Calculated properties

DFT (PBEsol) predicts that the band of the twist of SiH2 bonded to Cl and Ge (one mode per cell) at the reacting site after the step SiH2Cl2(g) → SiH2Cl* + Cl* (at the two atoms of one dimer (bare Si and bare Ge)) on otherwise H-terminated Si(001)-2×1 (cell area 2.4 nm²) (remark: the product may have lower forms) has a harm. freq. of 656 cm⁻¹.
RPBE at r2SCAN's lattice predicts that P on Si's site next to a vacancy of O in α-quartz SiO2 (P3221) (charge +1, C1 symmetry, local vibrational mode: the only one, mainly a stretch of O-P, in a phonon gap) (remark: its lab check passed, but had no case like this) has a harm. freq. of 961 cm⁻¹.